First-principles data

Crystal, Space group, System, Method, Remark, Substitution energy E_sub [eV]
chalcopyrite zinc germanium arsenide, -, "silicon replacing arsenic, +3% (001) epitaxial strain, dopant fraction 1/16", r2SCAN+rVV10, doubtful: it includes the strain energy of another functional's geometry, 1.39
TaWS3Se, "P3m1, trigonal", "arsenic replacing selenium, 1/4 substitution", SevenNet-0 (machine-learned potential), doubtful: it includes the strain energy of another functional's geometry, 0.81